First-principles data

OH-terminated amorphous Al2O3 (7.2 OH nm⁻²), reaction InMe3 → InC2H6* + CH3* (InMe3 = trimethylindium), 1.11 nm² supercell, gas pressure 10 Pa by transition-state theory on r2SCAN+rVV10 (remark: this method missed its lab check on sticking probabilities; includes a surface proton's move; one patch of a glass that a learned potential made; the slab has a lower form) → log10 of the attempt frequency for reaction from the adsorbed state in s⁻¹ at 250 °C 12.0, lg(k/s⁻¹) for the reaction starting from the adsorbed state, 250 °C 8.7
dried a-SiO2 substrate with strained Si exposed at the surface and free OH at 1.4 groups/nm², reaction PH3 → PH2* + H* (opening one of the surface's Si-O bonds), 1.45 nm² supercell, gas pressure 10 Pa by transition-state theory on r2SCAN+rVV10 (remark: this method missed its lab check on sticking probabilities; one patch of a glass that a learned potential made; the slab has a lower form; with estimated vibrations) → log10 of the attempt frequency for reaction from the adsorbed state in s⁻¹ at 250 °C 11.4, lg(k/s⁻¹) for the reaction starting from the adsorbed state, 250 °C 2.7
amorphous HfO2 with 6.7 OH per nm², reaction O-H* + HfCp(NMe2)3 → O-Hf(C5H5)(NMe2)2* + HNMe2 (HfCp(NMe2)3 = (cyclopentadienyl)tris(dimethylamido)hafnium) at a full inhibitor layer of butyltrihydroxysilane (bound by Si(nBu)(OH)3 + OH* → SiC4H11O3* + H2O; 4.2 per nm²), less one molecule per cell,, 1.19 nm² cell, gas at 10 Pa by transition-state theory on r2SCAN+rVV10 (remark: not checked against measurements; a lower path may exist; from a constrained structure, not a true saddle; one patch of a glass that a learned potential made; the reference layer relaxed to a lower form; with estimated vibrations) → log10 of the attempt frequency for reaction from the adsorbed state in s⁻¹ at 250 °C 8.1, lg(k/s⁻¹) for the reaction starting from the adsorbed state, 250 °C -34.0
0.50 ML O/W(110) in the (2×1) phase (3-fold hollow sites), reaction SiMe3(NMe2) → SiMe3* + NMe2* (SiMe3(NMe2) = (dimethylamino)trimethylsilane), 1.13 nm² supercell, gas pressure 10 Pa by transition-state theory on r2SCAN+rVV10 (remark: this method missed its lab check on sticking probabilities; with estimated vibrations) → log10 of the attempt frequency for reaction from the adsorbed state in s⁻¹ at 250 °C 10.3, lg(k/s⁻¹) for the reaction starting from the adsorbed state, 250 °C 4.0
clean TiN(100), reaction Ru(EtCp)(dmpd) → Ru(dmpd)* + EtCp* (Ru(EtCp)(dmpd) = (2,4-dimethylpentadienyl)(ethylcyclopentadienyl)ruthenium) at a full inhibitor layer of pyridine (bound by pyridine → C5H4N* + ½ H2; 4.5 per nm²), 1.78 nm² supercell, gas pressure 10 Pa by transition-state theory on r2SCAN+rVV10 (remark: not checked against measurements; from a constrained structure, not a true saddle; with estimated vibrations) → log10 of the attempt frequency for reaction from the adsorbed state in s⁻¹ at 250 °C 13.9, lg(k/s⁻¹) for the reaction starting from the adsorbed state, 250 °C -60.8
clean ruthenium (0001) surface, reaction [C6H17N2Si]* + HfCl4 → Cl* + [C6H17N2Si]HfCl3* at a full inhibitor layer of bis(dimethylamino)dimethylsilane (bound by SiMe2(NMe2)2 → SiC6H17N2* + ½ H2; 1.9 per nm²), 1.57 nm² supercell, gas pressure 10 Pa by transition-state theory on r2SCAN+rVV10 (remark: not checked against measurements; from a constrained structure, not a true saddle; the constraint may raise the top; with estimated vibrations) → log10 of the attempt frequency for reaction from the adsorbed state in s⁻¹ at 250 °C 13.1, lg(k/s⁻¹) for the reaction starting from the adsorbed state, 250 °C 2.1
amorphous Si3N4 with 4.3 NH2 and 4.3 NH per nm², reaction Hf(NMe2)4 → HfC8H24N4* (in which the surface's N-Si bond parts; Hf(NMe2)4 = tetrakis(dimethylamido)hafnium), 1.16 nm² cell, gas at 10 Pa by transition-state theory on r2SCAN+rVV10 (remark: this method missed its lab check on sticking probabilities; its edge-sharing tetrahedra may be unusually reactive; one patch of a glass that a learned potential made; the adsorbed molecule has a nearly broken bond; the slab has a lower form; with estimated vibrations) → log10 of the attempt frequency for reaction from the adsorbed state in s⁻¹ at 250 °C 13.1, lg(k/s⁻¹) for the reaction starting from the adsorbed state, 250 °C 0.8